Simulation summary

Formula  Symmetry  Theory  Result
C14H11N3O2S  P-1  r2SCAN+rVV10  electron density of states mass 6.5 m_e; effective density of conduction states at 300 K 4.2e+20 per cm³; distance to the next conduction band 0.03 eV; hole mass 5.6 m_e; hole density of states mass 4.4 m_e; effective density of valence states at 300 K 2.3e+20 per cm³
MgMnSnO4  Imma  r2SCAN+U  electron density of states mass 0.33 m_e; effective density of conduction states at 300 K 4.7e+18 per cm³; distance to the next conduction band of its spin 2.19 eV; hole mass 2.9 m_e; hole density of states mass 6.1 m_e; effective density of valence states at 300 K 3.8e+20 per cm³
LiCa2FeN2  P42/mnm  DFT-r2SCAN  electron density of states mass 3.0 m_e; effective density of conduction states at 300 K 1.3e+20 per cm³; distance to the next conduction band of its spin 0.00 eV; hole mass 8.2 m_e; hole density of states mass 16 m_e; effective density of valence states at 300 K 1.7e+21 per cm³
gamma-TaON  -  DFT-r2SCAN  electron density of states mass 2.6 m_e; effective density of conduction states at 300 K 1e+20 per cm³; distance to the next conduction band 0.30 eV; hole mass 2.3 m_e; hole density of states mass 4.8 m_e; effective density of valence states at 300 K 2.6e+20 per cm³
Ag2Sc2ZrS6  P-31m  DFT-r2SCAN  electron density of states mass 1.5 m_e; effective density of conduction states at 300 K 4.8e+19 per cm³; distance to the next conduction band 0.33 eV; hole mass 0.58 m_e; hole density of states mass 3.3 m_e; effective density of valence states at 300 K 1.5e+20 per cm³
Ti3O3N2  Cmc21  DFT-r2SCAN  electron density of states mass 4.1 m_e; effective density of conduction states at 300 K 2.1e+20 per cm³; distance to the next conduction band 0.00 eV; hole mass 2.1 m_e; hole density of states mass 2.8 m_e; effective density of valence states at 300 K 1.2e+20 per cm³
TlAgTeCl6  P312  r2SCAN+rVV10  electron density of states mass 5.1 m_e; effective density of conduction states at 300 K 2.9e+20 per cm³; distance to the next conduction band 0.00 eV; hole mass 3.0 m_e; hole density of states mass 4.4 m_e; effective density of valence states at 300 K 2.3e+20 per cm³
C12H10BrCuN6  P-1  r2SCAN+rVV10  electron density of states mass 2.7 m_e; effective density of conduction states at 300 K 1.1e+20 per cm³; distance to the next conduction band 0.17 eV; hole density of states mass 16 m_e; effective density of valence states at 300 K 1.6e+21 per cm³; distance to the next valence band 0.10 eV
C26H32CaN2O14P2  P-1  r2SCAN+rVV10  electron density of states mass 2.2 m_e; effective density of conduction states at 300 K 8.3e+19 per cm³; distance to the next conduction band 1.28 eV; hole mass 6.9 m_e; hole density of states mass 7.9 m_e; effective density of valence states at 300 K 5.6e+20 per cm³
Na3Sc3RhO8  R-3m  DFT-r2SCAN  electron density of states mass 8.6 m_e; effective density of conduction states at 300 K 6.3e+20 per cm³; distance to the next conduction band of its spin 2.02 eV; hole mass 4.3 m_e; hole density of states mass 4.8 m_e; effective density of valence states at 300 K 2.6e+20 per cm³
RbLiYCl5  C2/c  r2SCAN+rVV10  electron density of states mass 3.3 m_e; effective density of conduction states at 300 K 1.5e+20 per cm³; distance to the next conduction band 0.13 eV; hole mass 7.1 m_e; hole density of states mass 8.0 m_e; effective density of valence states at 300 K 5.7e+20 per cm³
LiInPu2Cl8  P2/m  r2SCAN+rVV10  electron density of states mass 21 m_e; effective density of conduction states at 300 K 2.4e+21 per cm³; distance to the next conduction band of its spin 0.15 eV; hole mass 9.5 m_e; hole density of states mass 6.8 m_e; effective density of valence states at 300 K 4.5e+20 per cm³
Sr2CuRuO6  Cm  DFT-r2SCAN  electron density of states mass 9.0 m_e; effective density of conduction states at 300 K 6.8e+20 per cm³; distance to the next conduction band of its spin 0.10 eV; hole mass 2.7 m_e; hole density of states mass 7.3 m_e; effective density of valence states at 300 K 4.9e+20 per cm³
RbScGa2Cl6  R3  r2SCAN+rVV10  electron density of states mass 14 m_e; effective density of conduction states at 300 K 1.3e+21 per cm³; distance to the next conduction band 0.00 eV; hole mass 1.6 m_e; hole density of states mass 1.7 m_e; effective density of valence states at 300 K 5.6e+19 per cm³
Fr2U2S5  Cmce  r2SCAN+rVV10  electron density of states mass 5.8 m_e; effective density of conduction states at 300 K 3.5e+20 per cm³; distance to the next conduction band of its spin 0.00 eV; hole mass 11 m_e; hole density of states mass 6.4 m_e; effective density of valence states at 300 K 4.1e+20 per cm³
LaCuSnS3  P21/m  DFT-r2SCAN  electron density of states mass 1.6 m_e; effective density of conduction states at 300 K 5e+19 per cm³; distance to the next conduction band 0.18 eV; hole mass 4.5 m_e; hole density of states mass 4.3 m_e; effective density of valence states at 300 K 2.2e+20 per cm³